{"formula": "ordered MnCd0.5Hg0.5S1.5Se0.5", "sg": "Pm, monoclinic", "xc": "DFT (PBEsol)", "remark": "not the ground state", "net magnetic moment [μB/atom]": 1.25}
{"formula": "Ti4NbCo", "sg": "P4/mmm, tetragonal", "case": "strained +6.75% in shear between [001] and [100]", "xc": "r2SCAN meta-GGA", "net magnetic moment [μB/atom]": 0.07}
{"formula": "MnCuF6", "sg": "R-3", "xc": "DFT-LDA", "remark": "not the ground state; doubtful: the cell isn't fully relaxed", "net magnetic moment [μB/atom]": 0.49}
{"formula": "Cs2KMoBr6", "sg": "Fm-3m, cubic", "case": "fixed Cs2KMoCl6 cell", "xc": "OFR2", "net magnetic moment [μB/atom]": 0.30}
{"formula": "Co2CuAl", "sg": "Fm-3m, cubic", "case": "fixed Rh2CuAl cell", "xc": "r²SCAN+SOC", "net magnetic moment [μB/atom]": 0.64}
{"formula": "MnC2N2S2", "sg": "P-1, triclinic", "xc": "LDA+U", "net magnetic moment [μB/atom]": 0.00}
{"formula": "L12 Mn3Pt", "sg": "Pm-3m, cubic", "case": "uniaxially strained by +1.2% along [110]", "xc": "mBEEF", "net magnetic moment [μB/atom]": 3.17}
{"formula": "MnGa2Sn6", "sg": "P-62m", "xc": "HSE06 hybrid DFT", "remark": "not the ground state", "net magnetic moment [μB/atom]": 0.44}